DFT results

Compound	Space group	Method	Result
Ba4 Na1 O12 Re3	Im-3m	DFT (r2SCAN)	electron density of states mass 3.9 m_e; effective density of conduction states at 300 K 2e+20 per cm³; distance to the next conduction band 0.10 eV; hole mass 2.2 m_e; hole density of states mass 7.4 m_e; effective density of valence states at 300 K 5.1e+20 per cm³
Ag1 As1 Co1 O4	I-4	hybrid DFT (HSE06)	sizes of the largest moments within atomic spheres (Co) 2.54 μB
Au1 Nb6 Ti1	Amm2	DFT (r2SCAN)	nearest neighbours (Ti–Nb) 2.78 Å; nearest neighbours (Nb–Nb) 2.80 Å; nearest neighbours (Ti–Au) 2.82 Å
Pd3 Pt2 Sb1	Cmmm	DFT (r2SCAN)	electrons per atom (filled shells, Sb 5p) 3.0; band centre from the Fermi level (filled shells, Sb 5p) -5.24 eV
Mg5Pd6Sb	Cmmm	DFT (r2SCAN)	reflectance (450 nm) 44 %; reflectance (550 nm) 51 %; reflectance (633 nm) 64 %; reflectance (650 nm) 67 %
K3Ca2NbO6	C2/m	hybrid DFT (HSE06)	calculated band gap 5.23 eV
C1 In2 O1 Sc6	Fm-3m	DFT (r2SCAN)	electrons per atom (filled shells, Sc 3d) 1.8; band centre from the Fermi level (filled shells, Sc 3d) -2.24 eV; electrons per atom (filled shells, In 5s) 1.2; band centre from the Fermi level (filled shells, In 5s) -6.32 eV; electrons per atom (filled shells, In 5p) 2.9; band centre from the Fermi level (filled shells, In 5p) -2.15 eV
Al3 La3 Zn8	Immm	DFT (r2SCAN)	states at the Fermi level 0.54 per eV per atom
K3Pb2CeSe6	C2/m	r2SCAN+rVV10	interband ε2 (3 eV) 3.2; interband ε2 (5 eV) 9.1
Al1 Bi1 Se1	P21/m	r2SCAN+rVV10	elastic constant (C46) -7.2 GPa
Ba1 Ca1 Ge1	Pnma	GW (G0W0 from r2SCAN)	calculated least direct gap 0.76 eV; quasiparticle weight at valence top 0.72; quasiparticle weight at conduction bottom 0.73; calculated band gap with spin-orbit coupling 0.75 eV; calculated least direct gap with spin-orbit coupling 0.75 eV
Mn1 S2 Zn1	R3m	r2SCAN shifted to the HSE06 gap	refractive index at 589 nm (across c) 2.43; refractive index at 589 nm (along c) 2.39
Ir1 O6 Pu1 Sr1	P-31c	r2SCAN+U	sizes of spin moments (with spin-orbit coupling, Pu) 2.72 μB; sizes of spin moments (with spin-orbit coupling, Ir) 0.72 μB
Ag2 Al2 Ca1 Mg1	P-3m1	DFT (r2SCAN)	nearest neighbours (Ag–Al) 2.60 Å; nearest neighbours (Mg–Ag) 2.95 Å; nearest neighbours (Ca–Al) 3.36 Å
Cu1 Ni2 O8 P2	P21/c	r2SCAN+U shifted to the HSE06 gap	refractive index at 589 nm (at 21° from c) 1.72; refractive index at 589 nm (at 15° from a) 1.81; refractive index at 589 nm (along b) 1.83
Mg1 Ni1 Ti1	P4/nmm	DFT (r2SCAN)	nearest neighbours (Ti–Ni) 2.52 Å; nearest neighbours (Mg–Ni) 2.72 Å